DFT results

compound & case & theory & density of states within about 0.4 eV of the Fermi level [states/eV per atom] \\
\hline
ε-Fe2N-type W2C & neutral vacant C site (Va_C) (site 1 of 2), 27-atom supercell & DFT-r2SCAN & 0.470 \\